[PBEsol on HSE06 geometries] 3C-silicon carbide (space group F4̄3m, no. 216), B(Si)–C(Si) complex, 3C polytype, charge 0, spin 1/2, about Cs symmetry, nucleus: Si with 4 C at 1.87 to 1.91 Å, 1.91 Å from the atom with the most spin, mean of 2 alike (remark: the isotropic part lacks core polarization): isotropic ²⁹Si hyperfine coupling a = 22.2 MHz, axial ²⁹Si hyperfine coupling b (A∥ = a + 2b) = 0.31 MHz
[r²SCAN+rVV10 + transition-state theory with a kT/h prefactor] O-vacancy defect near the interface between SiO₂ and Ge(001), 0.5 Å into the amorphous SiO2 from interface 1, total charge 0, reaction: Si-Ge + H2 → Si-H + H-Ge (remark: one path at one site in one model; an end point may not be fully relaxed; may include a change elsewhere in the stack; more than one step, with one saddle converged; not checked against measurements): log10 of the zero-point-corrected reverse rate per second (at 125 °C) = -6.9, log10 of the zero-point-corrected reverse rate per second (at 400 °C) = 1.4
[RPBE] lattice diffusion of Au in fcc Ir (remark: the same calculation in r2SCAN missed its lab check): energy of the substitutional Au above the most stable state of Au there = 0.00 eV, energy of the pair of substitutional Au and a vacancy on Ir sites above the most stable state of Au there = 1.25 eV
[r²SCAN+rVV10] t-Hf₀.₅Zr₀.₅O₂ (space group P42/nmc) co-doped with 6.25% Al and 3.12% Ti on cation sites plus 1.56% compensating V_O per O site, fully relaxed, single Zr₁₅Hf₁₄Al₂TiO₆₃ SQS (remark: the tetragonal cell is distorted, and is tetragonal only on average): effective coordination number of Al = 4.0, mean bond length of Al = 1.791 Å, effective coordination number of Hf = 6.5, mean bond length of Hf = 2.129 Å, effective coordination number of Zr = 6.6, mean bond length of Zr = 2.143 Å
[DFT (r2SCAN)] molybdenum monocarbide (space group P6̄m2, no. 187), vacancy-mediated indium diffusion, substituting for C, as a complex with a vacant C site: Bader charge of In (in the lowest state) = -0.03 e, magnetic moment of In (in the lowest state) = 0 μB, relaxation volume (in the lowest state) = 17.3 Å³, shortest In-Mo distance (in the lowest state) = 2.40 Å, shortest In-C distance (in the lowest state) = 2.82 Å
[ωB97X-D3(BJ)] ligand-exchange pathway from Al(CH₃)₂Cl + SiCl(CH₃)₃ to Al(CH₃)Cl₂ + Si(CH₃)₄ in the gas phase: Al-C distance (reacting bond in the first reactant) = 1.94 Å, Al-C Mayer bond order (reacting bond in the first reactant) = 1.10, Hirshfeld charge on the Al in the first reactant = 0.58 e, Si-Cl distance (reacting bond in the second reactant) = 2.08 Å, Si-Cl Mayer bond order (reacting bond in the second reactant) = 1.09, Hirshfeld charge on the Si in the second reactant = 0.39 e
[DFT (r2SCAN)] amorphous indium gallium zinc oxide with an atomic ratio of In:Ga:Zn = 1:2:1, Ga atom (bonded to 4 O; 2.60 Å from the defect) at an O vacancy with one H 3.3 Å away (charge -1; as H on metal; the missing O was bonded to 2 Ga and 1 Zn; the metals nearest to the vacant site are In at 1.5 Å, Ga at 1.8 Å, Zn at 2.1 Å, In at 3.2 Å and Ga at 3.3 Å) (remark: not checked against measurements; a learned potential made the glass; metals trap two of the electrons, and in HSE06 such forms are almost never as stable as charge +1; without the cell's charged background, about 0.2 eV higher per unit of positive charge; with the core hole its sign may differ): initial-state Ga 1s binding-energy shift (relative to its element's mean in the defect-free film) = -0.17 eV, initial-state Ga 1s binding-energy shift (relative to the same atom without the defect) = 0.02 eV
[r²SCAN+rVV10] alpha-AlF₃ (011̄2), 5-fold coordinated site, ligand transfer F* + Ga(NMe2)3 → NMe2* + GaF(NMe2)2, which hands NMe2 to a top Al atom (originally bonded to 5 F), lateral cell area of 1.92 nm² (remark: the saddle may be that of another motion): zero-point correction to the activation barrier (from the adsorbed state) = -0.07 eV, zero-point correction to the transition-state energy (relative to the separated reactants) = 0.02 eV
[LAK on r²SCAN geometries] Ga-Zn-O in the amorphous phase (Ga:Zn at. ratio 1:1), Ga atom (bonded to 5 O; 2.83 Å from the defect) at interstitial H (charge -1; as a hydroxyl; nearest metals Ga at 2.4 Å, Zn at 2.5 Å, Zn at 2.5 Å, Ga at 2.8 Å and Ga at 3.0 Å) (remark: such values missed their lab check; a learned potential made the glass; metals trap two of the electrons): quadrupole coupling C_Q of ⁷¹Ga = -15.1 MHz
[r²SCAN+rVV10] β-Si3N4(0001) with 6.0 NH2 and 6.0 NH per nm², band of the bend of NH bonded to two Si (mixed with the antisymmetric Si-N stretch of NH bonded to two Si; the higher in wavenumber of 2 such; one mode per cell) at the reacting site after the step N-H* + MoF6 → N-MoF5* + HF, 1.5 nm² cell (remark: other bonds also changed, which the equation doesn't show; the product may have lower forms): share of the named motion in the band = 78 %
[ωB97X-D3(BJ)] gaseous NbF4(NHtBu)⁻, doublet, anion of: (tert-butylamido)tetrafluoroniobium: highest Hirshfeld spin population on one F atom = 0.06, Hirshfeld spin population on the tert-butylamido ligand = 0.06
[LAK on r²SCAN+rVV10 geometries] V-doped 2H-WS₂ (P63/mmc) with 3.12% of W sites substituted (5.7×10²⁰ cm⁻³), layered crystal in bulk form, neutral dopant superlattice, r2SCAN+rVV10 cell parameters of the undoped host, SOC excluded (remark: not checked against measurements): band velocity relative to the undoped band's (corrected for the array's band folding, at the Fermi surface) = 0.97, spectral weight kept by the unfolded band (at the Fermi surface) = 83 %, share of the band on V (at the Fermi surface) = 11 %, share of the band on the replaced atom before doping (at the Fermi surface) = 2.1 %
[r²SCAN+rVV10] amorphous Si2N2O with 1.7 NH2, 3.4 OH and 3.4 NH per nm², etch step (*N)(*O)2SiF + HF(g) + NH3(g) → (*N)(*O)SiF2 + *OH + NH3(g) (HF breaking the Si-O back bond, with NH3 as the proton's relay), at the Si that starts bonded to F at 1.59, O at 1.62, O at 1.62 and N at 1.70 Å, whose 1.62 Å bond breaks, 1.18 nm² cell (remark: this method missed its lab check on barriers; a higher saddle may lie on the way; its edge-sharing tetrahedra may be unusually reactive; one patch of a glass that a learned potential made; one site of one small amorphous model; the saddle covers only a later part of the step; the surface is metastable, as it has a lower form): transition-state energy (relative to the separated reactants) = -1.06 eV
[hybrid DFT (HSE06)] cubic indium(III) oxide, As(O) center, charge +2, spin 1/2, about C1 symmetry, nucleus: O with 4 In at 2.14 to 2.24 Å, 3.56 Å from the atom with the most spin (remark: this charge is never the stable one): net p spin on the atom (in its PAW sphere) = 0.028 electrons
[optB88-vdW//rev-vdW-DF2] reaction TiCl4* → TiCl3* + Cl* on Al-terminated γ-TiAl(110) precovered with 3.7 CH3CH(CH2)CH3 per nm², simulation cell of 1.37 nm² in the surface plane (remark: the same calculation in rev-vdW-DF2 missed its lab check on clean surfaces' barriers; the barrier may be too high, as the path starts above the reactants' lowest state; the surface itself rearranges; the layer rearranges into a higher form than its reference, and a lower one may exist; may include a further rebuilding of the surface): energy of the transition state less that on the clean surface, both relative to the gas = 1.38 eV
[rev-vdW-DF2 on r²SCAN+rVV10 geometries] In single atom on defective free-standing 1H-WSe₂ monolayer with one missing W atom (remark: the same calculation in r2SCAN+rVV10 missed its lab check): energy relative to an adatom on the pristine sheet (at the transition state for passing through) = -1.21 eV
[r²SCAN+rVV10//rev-vdW-DF2] elementary step *N₂H₄ → 2 *NH₂ on Ru(101̄5) in the presence of 5.9 preadsorbed C₂H₅ species per nm², simulation cell of 1.35 nm² in the surface plane (remark: the same calculation in rev-vdW-DF2 missed its lab check on clean surfaces' barriers; the layer has a lower arrangement that the search missed; the layer rearranges into a higher form than its reference, and a lower one may exist; the search may have missed a lower arrangement of the layer): activation barrier from the adsorbed reactant = 0.84 eV, reverse activation barrier from the separately adsorbed products = 3.24 eV, energy of the transition state less that on the clean surface, both relative to the gas = 1.54 eV
[DFT (r2SCAN)] ordinary-density a-SiO₂ from a bond-switching model, with one extra W atom, total charge +2, E_F halfway between the band edges, sample mean over cells with the metal at each cell's lowest-energy site (remark: not checked against measurements; the glass is a bond-switching model): solution energy (against bulk W) = 6.96 eV, solution energy (against a free W atom) = -0.96 eV
[r²SCAN ΔSCF] indium phosphide, Se(P)–Hᵢ complex, charge 0, atom: Se with 4 In at 2.68 to 3.13 Å, part of the defect (remark: such values missed their lab check, which had only other elements; one k-point can split like atoms by about 0.3 eV): core-level Se 3d binding-energy shift (relative to Se on P's site at charge +1) = -0.51 eV, initial-state part of the Se 3d shift (relative to Se on P's site at charge +1) = -0.51 eV, final-state (screening) part of the Se 3d shift (relative to Se on P's site at charge +1) = 0.00 eV
[DD-RSH-CAM] cubic scandia, Ca(Sc) center, Wyckoff 8a site, 6-fold coordinated by O, mean neighbour distance 2.12 Å (remark: a further charge may be stable; this method missed its lab check): highest stable charge = 2 e, lowest stable charge = -1 e
[CCSD(T)//ωB97X-D3(BJ)] gas-phase formation of Ti(NH₂)₂Cl₂ and HCl from Ti(NH₂)Cl₃ and NH₃ by protonolysis (remark: the same calculation in ωB97M-V missed its lab check on transition metals' reaction enthalpies): reaction enthalpy at 298 K = 64.4 kJ/mol
[DD-RSH-CAM] ordered In₀.₂₅Al₀.₇₅As (space group P4̄3m, no. 215), Ta(Al) center, ordered phase of the alloy: highest stable charge = 2 e
[LAK on r²SCAN geometries] amorphous In-Ga-Zn oxide (In:Ga:Zn = 2:1:2), In atom (neighbours O at 2.08, 2.13, 2.20, 2.46 and 2.57 Å; H at 1.75 Å; nearest metal Ga at 3.02 Å; 1.75 Å from the defect) at an O vacancy holding two H (charge +2; as one H on metal and a hydroxyl; the missing O was bonded to 2 In and 1 Zn; nearest metals In at 1.8 Å, Zn at 2.5 Å, Zn at 2.7 Å, In at 2.8 Å and Zn at 3.2 Å) (remark: such values missed their lab check, which had only other elements; a learned potential made the glass; the structure isn't a minimum in HSE06; includes a lasting rearrangement of the glass): quadrupole coupling C_Q of ¹¹⁵In = -385 MHz, field-gradient asymmetry η = 0.27
[hybrid DFT (HSE06)] silicon carbodiimide nitride (space group Aea2, no. 41), Be(C) center: zero phonon line (hole capture at charge -2) = 2.94 eV, relaxation energy (hole capture at charge -2) = 0.90 eV, mean phonon energy (hole capture at charge -2) = 80 meV, classical barrier to nonradiative capture (hole capture at charge -2) = 1.17 eV, emission peak if radiative (hole capture at charge -2) = 2.05 eV, emission width at 300 K (hole capture at charge -2) = 0.66 eV